Formula & Symmetry & Theory & Result \\
\hline
Pd$_7$Cu$_2$ & P$\bar{3}$1m & SevenNet-l3i5 (machine-learned potential) & shear modulus (Hill average) 49.27 GPa; Young's modulus (Hill average) 134.3 GPa; elastic constant C11 251.8 GPa; elastic constant C12 129.1 GPa; elastic constant C13 112.8 GPa; elastic constant C33 256.8 GPa \\
NaAlPb$_2$O$_6$ & R3 & SevenNet-0 (machine-learned potential) & shear modulus (Hill average) 47.75 GPa; Young's modulus (Hill average) 122.1 GPa; elastic constant C11 171.7 GPa; elastic constant C12 78.85 GPa; elastic constant C13 48.36 GPa; elastic constant C33 142.1 GPa \\
Ti$_6$VCrMn$_8$ & I4/mmm & r²SCAN & shear modulus (Hill average) 87.27 GPa; Young's modulus (Hill average) 230.2 GPa; highest zone-centre vibration of the computed cell 367.8 cm⁻¹; energy of mixing from Ti3VMn4 and Ti3CrMn4 in the P4/mmm structure 61.02 meV/atom; Poisson's ratio (Hill average) 0.319; longitudinal speed of sound in a polycrystal 6.906 km/s \\
Sn5Si & Cmc21 & PET-OMat-S (machine-learned potential) & shear modulus (Hill average) 17.77 GPa; Young's modulus (Hill average) 45.25 GPa; energy of mixing from Si and Sn in the Cmcm structure 66.41 meV/atom; Poisson's ratio (Hill average) 0.273; Vickers hardness (empirical estimate) 2.683 GPa; longitudinal speed of sound in a polycrystal 3.486 km/s \\